trigonal PbSi₂C₂Sn (No. 156), -1.5% biaxial strain parallel to (0001); rev-vdW-DF2; theoretical E_g: 0.00 eV
trigonal MoVTe₂Se₂ (No. 156), +0.5% biaxial strain parallel to (0001); LDA; theoretical E_g: 0.00 eV